[r2SCAN] Ti substituting for Ni at the Σ3 (111)[1-10] symmetric tilt grain boundary in CsCl-type NiAl, one solute atom per 0.57 nm² (remark: not checked against measurements): energy of the solute at its most stable segregation site minus that on a substitutional site in bulk NiAl = -0.71 eV